Computed values

r2SCAN+D4+SOC gives fcc argon in Fm-3m a volume of 37.6 A^3/atom.

PET-OMat-S (machine-learned potential) gives In6MoO12 in R-3 a lowest optical phonon frequency at Γ (imaginary shown as negative) of 77.61 cm⁻¹.

SevenNet-0 (machine-learned potential) gives As4Co3La2Mn in P-4m2 an elastic modulus C44 of 38.49 GPa, an isotropic Poisson ratio (VRH) of 0.347, a polycrystalline longitudinal elastic wave velocity vl of 4.388 km s⁻¹, a transverse wave speed cT in a polycrystalline solid of 2.124 km s⁻¹ and a Debye temperature from elastic constants of 274.9 K.

HSE06 predicts that LaYAsSb in R3m has a density of electronic states g(E) within roughly 0.2 eV on either side of the Fermi level of 0.084 states/eV per atom.

WC predicts that In3Te2 in R-3m has a theoretical VBM–CBM gap of 0.00 eV.

M06-2X predicts that In3GaAs3P in Cm has a theoretical VBM–CBM gap of 3.33 eV.

LDA gives tetraiodomethane in I-42m (uniaxial strain ε = -0.8% along [110]) a theoretical VBM–CBM gap of 0.49 eV.

LDA gives Ta6Pd7 in R-3m (remark: doubtful: it includes the strain energy of another functional's geometry) an E_f of -0.18 eV atom⁻¹.

PBEsol predicts that Al4Co5Fe in P4/mmm (under 5 GPa) has a density of electronic states g(E) within roughly 0.2 eV on either side of the Fermi level of 0.453 states/eV per atom, a spin polarization near the Fermi level of 10.05 %, a maximum local spin moment of 2.736 μB, an E_MAE (easy axis > 0) of 0.018 meV atom⁻¹, a volumetric magnetocrystalline anisotropy Kmc (positive for easy axis, negative for easy plane) of 0.260 MJ/m³ and an element-resolved orbital moment for the most magnetic element of 0.049 μB.

PBEsol gives O7Si2Sr3 in I4/mmm a volume of 11.0 A^3/atom.

GLLB-SC predicts that chalcopyrite silver gallium disulfide in I-42d (+0.8% biaxial strain parallel to (110)) has a theoretical smallest direct gap of 2.272 eV. Experiment gives unstrained AgGaS2 (I-42d) a band gap of 2.76 eV (298 K).

PBEsol+DMFT gives Ag2Cu3Ru in P3m1 (+2.4% biaxial strain in (0001), no Poisson relaxation) a theoretical VBM–CBM gap of 0.00 eV.

HSE06 gives Al3AuO6 in P-1 (under 2 GPa) a distance from Au to its farthest first-shell neighbor of 1.976 Å and a volume strain εV of -1.020 %.

RPA@PBEsol gives PtS3SeV in P3m1 (NM calculation) (remark: doubtful: it includes the strain energy of another functional's geometry) an energy relative to the solution obtained from ferromagnetic initial spins of 58.66 meV per V atom.

r2SCAN gives hexagonal cesium trichlorovanadate(II) in P6_3/mmc a magnetization M of 0.60 μ_B/atom.

PBEsol predicts that Co2Cu in P-3m1 has a theoretical VBM–CBM gap of 0.00 eV.

SCAN0 predicts that MgPb3S4 in P4/mmm (+2% biaxial strain parallel to (001)) has a theoretical smallest direct gap of 1.768 eV.

PBEsol predicts that Ba2PtCu in Amm2 has a density of electronic states g(E) within roughly 0.2 eV on either side of the Fermi level of 0.655 states/eV per atom, a ⟨vF⟩ of 4.230 10⁵ m/s, a G_VRH of 15.23 GPa, a Hill Young's modulus EH of 39.48 GPa, a relative energy vs. the R3m polymorph of 30.13 meV atom⁻¹ and an isotropic Poisson ratio (VRH) of 0.296.

PBEsol gives As4In2MgSn in P1 a volume of 27.9 A^3/atom.

r2SCAN gives Co3CuAl4 in P2/m a volume of 11.8 A^3/atom.

PET-OMAD-S (machine-learned potential) gives Al2NbPtTa4 in Pm a G_VRH of 80.70 GPa, a Hill Young's modulus EH of 210.5 GPa, an isotropic Poisson ratio (VRH) of 0.304, a polycrystalline longitudinal elastic wave velocity vl of 4.638 km s⁻¹, a transverse wave speed cT in a polycrystalline solid of 2.462 km s⁻¹ and a Debye temperature from elastic constants of 321.0 K.

r2SCAN+D3(BJ) predicts that AlGa3SSe3 in P3m1 (-1.5% biaxial strain parallel to (0001)) has a theoretical smallest direct gap of 2.097 eV.

PET-OMat-S (machine-learned potential) gives Fe3Rh5 in P4/mmm an elastic modulus C44 of 186.5 GPa, an isotropic Poisson ratio (VRH) of -0.057, a polycrystalline longitudinal elastic wave velocity vl of 4.864 km s⁻¹, a transverse wave speed cT in a polycrystalline solid of 3.531 km s⁻¹ and a Debye temperature from elastic constants of 485.1 K.

r2SCAN predicts that Al3FeRh2 in P4/mmm has a volume of 12.6 A^3/atom.